compound & symmetry & case & theory & harmonic mean of the directional hole effective masses [m_0] \\
\hline
rhombohedral CuLiCl$_2$ & R$\bar{3}$m & under 3 GPa & r2SCAN+D3(BJ) & 1.687 \\